Q: What does rev-vdW-DF2 give for the splitting of surface-bound WOF$_{4}$ into adsorbed WF$_{4}$ and one oxygen adatom on the silicon-terminated (112) face of tetragonal WSi$_{2}$ precovered with 7.2 hydrogen atoms per square nanometer (simulation cell of 1.24 nm² in the surface plane) (remark: this method missed its lab check on clean surfaces' barriers; DFT didn't follow the whole path; it binds differently on the clean surface; the clean surface's value is doubtful)?
A: The ΔE$_{a}$,app (covered − clean), with gas-phase reference states is -0.13 eV.

Task: estimate the RPBE//rev-vdW-DF2 result for (CH3)2NNH2* → N(CH3)2* + NH2* on (CH3)3CN-precovered Mo(110) (2.9 (CH3)3CN/nm²) (1.75 nm² cell) (remark: the clean surface's cell may differ in width).
Answer: ΔE$_{a}$,app (covered − clean), with gas-phase reference states 2.10 eV

Q: What does RPBE//rev-vdW-DF2 give for the Langmuir–Hinshelwood step RhF$_{6}$* + Al* → RhF$_{5}$* + AlF* on the (111) surface of Rh precovered with 11.9 Al per nm² (simulation cell of 1.01 nm² in the surface plane) (remark: the search may have missed a lower arrangement of the layer; the saddle is mainly another motion than the bond's breaking; further bonds break past the saddle)?
A: The ΔE$_{a}$,app (covered − clean), with gas-phase reference states is -4.34 eV.

Task: estimate the optB88-vdW//rev-vdW-DF2 result for the surface reaction SiH$_{3}$N(CH$_{3}$)$_{2}$(ad) → N(CH$_{3}$)$_{2}$(ad) + SiH$_{3}$(ad) on Si-terminated NbSi$_{2}$(10-12) after deposition of 13.7 Si atoms/nm² (simulation cell of 1.53 nm² in the surface plane) (remark: the same calculation in rev-vdW-DF2 missed its lab check on clean surfaces' barriers; the layer has a lower arrangement that the search missed; the surface itself rearranges; it binds differently on the clean surface).
Answer: ΔE$_{a}$,app (covered − clean), with gas-phase reference states 0.74 eV

Q: What does rev-vdW-DF2 give for the reaction Ni(CH2CHCH2)(Cp)* → Ni(cyclo[CCHCHCHCH])(CH2CHCH2)* + H* on Al/Ni-terminated NiAl(110) precovered with 3.0 (Cp) per nm² (simulation cell of 1.64 nm² in the surface plane) (remark: this method missed its lab check on clean surfaces' barriers; the clean surface's cell may differ in width)?
A: The ΔE$_{a}$,app (covered − clean), with gas-phase reference states is 0.94 eV.

Task: estimate the optB88-vdW//rev-vdW-DF2 result for the decomposition of SiH$_{2}$I$_{2}$* to SiHI$_{2}$* + H* over silicon-terminated Mo$_{3}$Si(110) with preadsorbed chlorine (8.9 atoms/nm²) (simulation cell of 1.35 nm² in the surface plane) (remark: the same calculation in rev-vdW-DF2 missed its lab check on clean surfaces' barriers; the barrier may be too high, as the path starts above the reactants' lowest state; the surface itself rearranges; the layer rearranges into a higher form than its reference, and a lower one may exist; it binds differently on the clean surface).
Answer: ΔE$_{a}$,app (covered − clean), with gas-phase reference states 3.83 eV

Q: What does rev-vdW-DF2 give for the reaction Pt(CH3)2(CO)2* → Pt(CH3)2(CO)* + CO* on Si-terminated PtSi(011) (axes b < a < c) precovered with 17.7 Pt per nm² (simulation cell of 1.58 nm² in the surface plane) (remark: this method missed its lab check on clean surfaces' barriers; the clean surface's value is doubtful)?
A: The ΔE$_{a}$,app (covered − clean), with gas-phase reference states is -1.56 eV.

Task: estimate the optB88-vdW//rev-vdW-DF2 result for the reaction Ru(CH2CHCHCH2)(PhEt)* → Ru(CH2CHCHCH2)* + PhEt* on Ru(0001) precovered with 10.1 H per nm² (1.59 nm² cell, PhEt: ethylbenzene) (remark: the same calculation in rev-vdW-DF2 missed its lab check on clean surfaces' barriers; the search may have missed a lower arrangement of the layer; the clean surface was searched harder than the layer).
Answer: ΔE$_{a}$,app (covered − clean), with gas-phase reference states 0.53 eV

Task: estimate the r2SCAN+rVV10//rev-vdW-DF2 result for the reaction Ti(N(CH3)2)2Cl2* → Ti(N(CH3)2)2Cl* + Cl* on Al-terminated Al3Ti(110) precovered with 17.1 H per nm² (1.4 nm² cell) (remark: the same calculation in rev-vdW-DF2 missed its lab check on clean surfaces' barriers; the barrier may be far too high, as the path may not begin at the reactant's lowest pose; the layer rearranges into a higher form than its reference, and a lower one may exist; the search may have missed a lower arrangement of the layer; it binds differently on the clean surface).
Answer: ΔE$_{a}$,app (covered − clean), with gas-phase reference states 1.02 eV

Task: estimate the RPBE//rev-vdW-DF2 result for the elementary step Ti(CH$_{3}$)Cl$_{3}$(ads) + H(ads) → Ti(CH$_{3}$)Cl$_{2}$(ads) + HCl(ads) on C54-TiSi$_{2}$(111) (Si termination) precovered with 17.6 H nm⁻² (simulation cell of 1.36 nm² in the surface plane) (remark: the layer has a lower arrangement that the search missed; the barrier may be far too high, as the path may not begin at the reactant's lowest pose; the surface itself rearranges; the layer rearranges into a higher form than its reference, and a lower one may exist; the search may have missed a lower arrangement of the layer; may include a further rebuilding of the surface).
Answer: ΔE$_{a}$,app (covered − clean), with gas-phase reference states 2.45 eV

Q: What does rev-vdW-DF2 give for the reaction Ni(iPr-amd)2* → Ni(CH3CH(CH3)NC(CH2)NCH(CH3)CH3)(iPr-amd)* + H* on Ni/Si-terminated NiSi(111) precovered with 3.9 I per nm² (1.54 nm² cell, iPr-amd: N,N'-diisopropylacetamidinate) (remark: this method missed its lab check on clean surfaces' barriers; the barrier may be too high, as the path starts above the reactants' lowest state; it binds differently on the clean surface)?
A: The ΔE$_{a}$,app (covered − clean), with gas-phase reference states is 2.78 eV.

Q: What does RPBE//rev-vdW-DF2 give for the reaction IrCp(CO)2* → IrCp(CO)* + CO* on Ir(111) precovered with 3.7 NH per nm² (simulation cell of 1.61 nm² in the surface plane) (remark: the layer has a lower arrangement that the search missed; the search may have missed a lower arrangement of the layer; it binds differently on the clean surface)?
A: The ΔE$_{a}$,app (covered − clean), with gas-phase reference states is 1.27 eV.

Task: estimate the rev-vdW-DF2 result for the elementary step Co(CH$_{2}$CHCH$_{2}$)(CO)$_{3}$* → Co(CH$_{2}$CHCH$_{2}$)(CO)$_{2}$* + CO* on CoSi(100) (Co/Si termination) precovered with 6.4 Cl per nm² (simulation cell of 1.56 nm² in the surface plane) (remark: this method missed its lab check on clean surfaces' barriers; the barrier may be too high, as the path starts above the reactants' lowest state; the saddle has no imaginary mode on a rigid slab; the surface itself rearranges; the layer rearranges into a higher form than its reference, and a lower one may exist; the clean surface's value is doubtful).
Answer: ΔE$_{a}$,app (covered − clean), with gas-phase reference states 2.06 eV

Q: What does optB88-vdW//rev-vdW-DF2 give for the reaction SiH3N(CH3)2* → N(CH3)2* + SiH3* on Si-terminated CoSi2(111) precovered with 5.4 Co per nm² (1.12 nm² cell) (remark: the same calculation in rev-vdW-DF2 missed its lab check on clean surfaces' barriers; it binds differently on the clean surface; the clean surface's value is doubtful)?
A: The ΔE$_{a}$,app (covered − clean), with gas-phase reference states is -1.20 eV.

Task: estimate the RPBE//rev-vdW-DF2 result for the reaction RuCp2* + H* → Ru(Cp)* + CpH* on Al-terminated RuAl(100) precovered with 16.1 H per nm² (simulation cell of 1.61 nm² in the surface plane) (remark: the clean surface's value is doubtful; DFT didn't follow the whole path; it binds differently on the clean surface; the clean surface's cell may differ in width).
Answer: ΔE$_{a}$,app (covered − clean), with gas-phase reference states -1.09 eV

Q: What does RPBE//rev-vdW-DF2 give for the reaction Si3H8* → SiH3SiH2SiH2* + H* on Ru/Si-terminated CsCl-type RuSi(110) precovered with 14.4 Si per nm² (0.97 nm² cell) (remark: the clean surface was searched harder than the layer; it binds differently on the clean surface)?
A: The ΔE$_{a}$,app (covered − clean), with gas-phase reference states is 2.66 eV.

Q: What does optB88-vdW//rev-vdW-DF2 give for TaBr$_{5}$* + Al* → TaBr$_{4}$* + AlBr* on Al-terminated Al$_{3}$Ta(110) with an Al precoverage of 17.2 per nm² (simulation cell of 1.4 nm² in the surface plane) (remark: the same calculation in rev-vdW-DF2 missed its lab check on clean surfaces' barriers; the saddle has no imaginary mode on a rigid slab; the clean surface was searched harder than the layer)?
A: The ΔE$_{a}$,app (covered − clean), with gas-phase reference states is 0.79 eV.

Q: What does RPBE//rev-vdW-DF2 give for the reaction H2* → 2 H* on Si-terminated TaSi2(10-12) precovered with 11.8 Si per nm² (1.53 nm² cell) (remark: the clean surface's value is doubtful; it binds differently on the clean surface)?
A: The ΔE$_{a}$,app (covered − clean), with gas-phase reference states is 0.03 eV.

Q: What does optB88-vdW//rev-vdW-DF2 give for the reaction Si2H6* → SiH3SiH2* + H* on Si-terminated IrSi(011) (axes b < a < c) precovered with 2.5 CH2CHCH2 per nm² (simulation cell of 1.57 nm² in the surface plane) (remark: the same calculation in rev-vdW-DF2 missed its lab check on clean surfaces' barriers; the saddle has no imaginary mode on a rigid slab; the saddle is mainly another motion than the bond's breaking; it binds differently on the clean surface)?
A: The ΔE$_{a}$,app (covered − clean), with gas-phase reference states is -0.13 eV.

Q: What does r2SCAN+rVV10//rev-vdW-DF2 give for the reaction Cu(acac)2* → Cu(acac)* + acac* on Al-terminated θ-CuAl2(001) precovered with 1.6 acac per nm² (1.83 nm² cell, acac: acetylacetonate) (remark: the same calculation in rev-vdW-DF2 missed its lab check on clean surfaces' barriers; the saddle has no imaginary mode on a rigid slab; the surface itself rearranges; the layer rearranges into a higher form than its reference, and a lower one may exist; the saddle is mainly another motion than the bond's breaking; the clean surface's value is doubtful)?
A: The ΔE$_{a}$,app (covered − clean), with gas-phase reference states is 0.30 eV.

Q: What does RPBE//rev-vdW-DF2 give for the splitting of surface-bound Si$_{2}$Cl$_{6}$ into adsorbed SiCl$_{2}$SiCl$_{3}$ and one chlorine adatom on the silicon-terminated (112) face of tetragonal MoSi$_{2}$ precovered with 4.8 iodine atoms per square nanometer (simulation cell of 1.24 nm² in the surface plane) (remark: the barrier may be too high, as the path starts above the reactants' lowest state; the surface itself rearranges; the layer rearranges into a higher form than its reference, and a lower one may exist; the clean surface's value is doubtful; it binds differently on the clean surface)?
A: The ΔE$_{a}$,app (covered − clean), with gas-phase reference states is 2.70 eV.